- P4/nmm PbClF(001) on Fm-3m PbS(100): r2SCAN+rVV10 with HSE06 band edges valence band offset Ev(film) − Ev(substrate) -3.23 eV, conduction band offset Ec(film) − Ec(substrate) 0.612 eV
- P63mc CdS(11-20) on Pmc21 ScAlN2(010) [wurtzite (10-10)], fit 2: r2SCAN+rVV10 with HSE06 band edges valence band offset Ev(film) − Ev(substrate) -0.335 eV, conduction band offset Ec(film) − Ec(substrate) -2.35 eV